DFT results

[ωB97X-D3(BJ)] gaseous PMe2(NCO)⁻, doublet, in loosely held pieces, anion of: (isocyanato)dimethylphosphine (remark: the ion is at best metastable): shortest P-C distance = 1.832 Å, P-N distance = 4.357 Å
[r²SCAN] α-silicon nitride, vanadium atom occupying a Si lattice site, substitutional on Wyckoff letter c (multiplicity 6), nitrogen coordination number 4, mean neighbour distance 1.74 Å: local moment on the V atom (charge -2, in its PAW sphere) = 2.41 μB
[r2SCAN with semicore states] a-In–Ga–Zn–O with cation ratio In:Ga:Zn = 4:2:3, Ga atom (bonded to 4 O at 1.84 to 1.90 Å) (the lower in coupling of 2 such), defect-free, melt-quenched sample 1 (remark: such values missed their lab check; a learned potential made the glass): quadrupole coupling C_Q of ⁷¹Ga = -15.9 MHz
[r2SCAN with HSE06 band edges] cubic scandia, P atom occupying an O lattice site (remark: a further charge may be stable; this method missed its lab check): highest stable charge = 5 e, lowest stable charge = -1 e